Compound  Space group  Functional  Result
GaMn3  #225  r²SCAN  distance between the nearest manganese and gallium atoms 2.67 Å; nearest-neighbour Mn–Mn distance 2.67 Å
Ag4Ba  #69  r²SCAN  nearest-neighbour Ag–Ag distance 2.71 Å; distance between the nearest barium and silver atoms 3.60 Å
Pt2RhRu  #99  r²SCAN  distance between the nearest ruthenium and rhodium atoms 2.62 Å; nearest-neighbour Pt–Pt distance 2.72 Å
L12 Ga3Sc  #221  r²SCAN  distance between the nearest scandium and gallium atoms 2.88 Å
UFrI6  #5  r²SCAN+U  distance between the nearest uranium and iodine atoms 2.93 Å; distance between the nearest francium and iodine atoms 3.92 Å
IrTi3C  #74  r²SCAN  distance between the nearest titanium and carbon atoms 2.11 Å; distance between the nearest titanium and iridium atoms 2.49 Å
Sc2Br3Cl  #12  r²SCAN+rVV10  distance between the nearest scandium and chlorine atoms 2.61 Å; distance between the nearest scandium and bromine atoms 2.70 Å
Na2SrCeS4  P2/m  r²SCAN  distance between the nearest cerium and sulfur atoms 2.69 Å; distance between the nearest sodium and sulfur atoms 2.87 Å; distance between the nearest strontium and sulfur atoms 2.94 Å
HfMnBa2O6  #225  r²SCAN+U  distance between the nearest manganese and oxygen atoms 1.94 Å; distance between the nearest hafnium and oxygen atoms 2.09 Å; distance between the nearest barium and oxygen atoms 2.85 Å
Ga4CuIr3Y2  #115  r²SCAN  distance between the nearest copper and gallium atoms 2.47 Å; distance between the nearest iridium and gallium atoms 2.47 Å; distance between the nearest yttrium and iridium atoms 3.07 Å
NaBi3O10P2  #1  r²SCAN  distance between the nearest phosphorus and oxygen atoms 1.52 Å; distance between the nearest bismuth and oxygen atoms 2.14 Å; distance between the nearest sodium and oxygen atoms 2.28 Å
Cs2NiTe2  Immm  r²SCAN+rVV10  distance between the nearest nickel and tellurium atoms 2.55 Å; distance between the nearest cesium and tellurium atoms 3.80 Å
Tl2Mg3Br8  C2/m  r²SCAN+rVV10  distance between the nearest magnesium and bromine atoms 2.63 Å; distance between the nearest thallium and bromine atoms 3.22 Å
CsTe2O6  Fd-3m  r²SCAN  distance between the nearest tellurium and oxygen atoms 1.97 Å; distance between the nearest cesium and oxygen atoms 3.22 Å
CaSbAsO6  #163  r²SCAN  distance between the nearest arsenic and oxygen atoms 1.85 Å; distance between the nearest antimony and oxygen atoms 1.99 Å; distance between the nearest calcium and oxygen atoms 2.39 Å
MnFr2S2  #72  r²SCAN+rVV10  distance between the nearest manganese and sulfur atoms 2.43 Å; distance between the nearest francium and sulfur atoms 3.52 Å
AlZnNi4  #12  r²SCAN  distance between the nearest nickel and aluminum atoms 2.47 Å; distance between the nearest nickel and zinc atoms 2.49 Å
Cd5Li2O5  #12  r²SCAN  distance between the nearest lithium and oxygen atoms 2.03 Å; distance between the nearest cadmium and oxygen atoms 2.24 Å
TlAgMnI4  I-4  r²SCAN+U+rVV10  distance between the nearest manganese and iodine atoms 2.77 Å; distance between the nearest silver and iodine atoms 2.82 Å; distance between the nearest thallium and iodine atoms 3.47 Å
C11H20N2O3  P1  r²SCAN+rVV10  distance between the nearest hydrogen and nitrogen atoms 1.06 Å; distance between the nearest carbon and hydrogen atoms 1.09 Å; distance between the nearest carbon and oxygen atoms 1.22 Å; distance between the nearest carbon and nitrogen atoms 1.35 Å
Ti5Sr4BaO15  #123  r²SCAN  distance between the nearest titanium and oxygen atoms 1.94 Å; distance between the nearest strontium and oxygen atoms 2.74 Å; distance between the nearest barium and oxygen atoms 2.78 Å
Zn8Ir2Ni  #71  r²SCAN  nearest-neighbour Zn–Zn distance 2.51 Å; distance between the nearest nickel and zinc atoms 2.52 Å; distance between the nearest iridium and zinc atoms 2.54 Å
RbVCl6  C2/m  r²SCAN+rVV10  distance between the nearest vanadium and chlorine atoms 2.23 Å; distance between the nearest rubidium and chlorine atoms 3.42 Å
BiPtCa4  #15  r²SCAN  distance between the nearest calcium and platinum atoms 2.95 Å; distance between the nearest calcium and bismuth atoms 3.31 Å
Na6IF12  #148  r²SCAN  distance between the nearest iodine and fluorine atoms 1.93 Å; distance between the nearest sodium and fluorine atoms 2.19 Å
K3Cs3Te2Se4  #189  r²SCAN+rVV10  nearest-neighbour Se–Se distance 2.40 Å; nearest-neighbour Te–Te distance 2.81 Å; distance between the nearest potassium and selenium atoms 3.35 Å; distance between the nearest cesium and selenium atoms 3.62 Å
TaRh6Sn  P4/mmm  r²SCAN  nearest-neighbour Rh–Rh distance 2.71 Å; distance between the nearest tantalum and rhodium atoms 2.71 Å; distance between the nearest rhodium and tin atoms 2.75 Å
Ta3C2  #167  r²SCAN  distance between the nearest tantalum and carbon atoms 2.16 Å
Y3CSe2  #70  r²SCAN  distance between the nearest yttrium and carbon atoms 2.54 Å; distance between the nearest yttrium and selenium atoms 2.80 Å
Ni5Co6Fe  #71  r²SCAN  nearest-neighbour Ni–Ni distance 2.41 Å; nearest-neighbour Co–Co distance 2.43 Å; distance between the nearest iron and nickel atoms 2.47 Å
PbPuH2F8  #12  r²SCAN  distance between the nearest hydrogen and fluorine atoms 1.10 Å; distance between the nearest plutonium and fluorine atoms 2.14 Å; distance between the nearest lead and fluorine atoms 2.48 Å
Ga2Ag2Sr  #129  r²SCAN  distance between the nearest silver and gallium atoms 2.62 Å; distance between the nearest strontium and silver atoms 3.42 Å